Simulation summary

When Re_4 on clean ZrN(100) (unreacted with the surface) is calculated with r2SCAN+rVV10 (remark: this method missed its lab check), the energy change on going from the flat-lying to the heaped or upright form is 0.99 eV.

We ran PBEsol on Re_5 on clean MgO(100) (unreacted with the surface) (remark: the same calculation in r2SCAN+rVV10 missed its lab check; the flat form isn't level) and found that its energy change on going from the flat-lying to the heaped or upright form is -0.94 eV.

When 5-atom Mn nucleus on a Cu(100) substrate (unreacted with the surface) is calculated with PBEsol (remark: the same calculation in r2SCAN+rVV10 missed its lab check), the energy change on going from the flat-lying to the heaped or upright form is 0.66 eV.

When 5-atom Ni nucleus on an Ir(111) substrate (unreacted with the surface) is calculated with RPBE (remark: the same calculation in r2SCAN+rVV10 missed its lab check), the energy change on going from the flat-lying to the heaped or upright form is 0.89 eV.

We ran r2SCAN+rVV10 on an adsorbed Bi5 cluster on the basal plane of monolayer 1T-SnS2 (unreacted with the surface) (remark: this method missed its lab check) and found that its energy change on going from the flat-lying to the heaped or upright form is -1.58 eV.

We ran PBEsol on Au_3 on clean RuAl(110) (unreacted with the surface) (remark: the same calculation in r2SCAN+rVV10 missed its lab check) and found that its energy change on going from the flat-lying to the heaped or upright form is 0.97 eV.

We ran r2SCAN+rVV10 on a supported 2-atom Rh cluster on hydroxylated m-HfO2(-111) bearing 2.3 terminal and 2.3 bridging OH groups per square nanometre (unreacted with the surface) (remark: this method missed its lab check; rests on an intact structure that is metastable against reacting with the surface) and found that its energy change on going from the flat-lying to the heaped or upright form is 1.23 eV.

When Rh_4/SiO2(101) (α-cristobalite, 4.9 NH2 nm⁻²) (unreacted with the surface) is calculated with PBEsol (remark: the same calculation in r2SCAN+rVV10 missed its lab check; may include a change of the surface itself; rests on an intact structure that is metastable against reacting with the surface; the surface is metastable, as it has a lower form; the flat form isn't level), the energy change on going from the flat-lying to the heaped or upright form is 0.09 eV.